1. tetragonal Ag₂MgSnSe₄ (I4̄2m): AMSET (on r2SCAN's bands) μn in the cell 675.7 cm²/(V s), hole mobility in the cell 39.2 cm²/(V s)
2. orthorhombic Cu₃PSe₂S₂ (Pmn2₁), light: 638, lifetime: 1, gap: HSE06, bands: semilocal: AMSET (on r2SCAN's bands) μn in the cell 188.7 cm²/(V s), hole mobility in the cell 104.8 cm²/(V s)
3. hexagonal RhSCl (P6₃mc), light: 405, lifetime: 1, gap: G0W0, bands: semilocal: AMSET (on r2SCAN's bands) μn in the cell 16.4 cm²/(V s), hole mobility in the cell 9.9 cm²/(V s)
4. monoclinic TaOI₂Br (Cm), light: lamp, lifetime: 1, gap: HSE06, bands: semilocal: AMSET (on r2SCAN's bands) μn in the cell 0.7 cm²/(V s), hole mobility in the cell 6.6 cm²/(V s)